Computed values

At the optB88-vdW//rev-vdW-DF2 level, OH on RuAl(110) with mixed Al/Ru termination (slab cell with a surface area of 1.01 nm²) (remark: not checked against measurements; the surface itself rearranges) shows an average formation energy per adsorbed species at 13.8 per square nanometre, relative to H₂O and H₂ in the gas phase of -0.79 eV and an average formation energy per adsorbed species at 15.8 per square nanometre, relative to H₂O and H₂ in the gas phase of -0.71 eV.
According to optB88-vdW//rev-vdW-DF2, an acetylacetonate (acac) overlayer on the Al-terminated Ni₂Al₃(101̄1) surface (1.93 nm² cell, acac: acetylacetonate) (remark: not checked against measurements) has an adlayer energy of formation normalized per adsorbate, 3.6 adsorbates per nm², reference gases CH₄, H₂O and H₂ of 2.35 eV.
At the r²SCAN+rVV10//rev-vdW-DF2 level, adsorbed CH₃O on Al/Cu-terminated η2-CuAl(001), axes b < c < a (slab cell with a surface area of 1.23 nm²) (remark: not checked against measurements) shows an adlayer energy of formation normalized per adsorbate, 0.8 adsorbates per nm², reference gases CH₄, H₂O and H₂ of -0.27 eV.